Calculated properties

Formula, Symmetry, Functional, Conduction-band DOS effective mass from HSE06 [mₑ]
Sc2Ga4O9, No. 12, "HSE06 with spin-orbit coupling where it matters, at 300 K", 0.50